DFT (PBEsol) gives In4SiGe3O14 [P1] a theoretical energy gap of 2.09 eV.

HISS gives InTaO2 [R-3m] a theoretical energy gap of 0.00 eV.

vdW-DF-cx predicts that monoclinic scandium oxyfluoride has a theoretical energy gap of 4.53 eV.

SCAN+rVV10 gives CsBrF2 [Pnnm] (under 4 GPa pressure) a theoretical energy gap of 3.78 eV.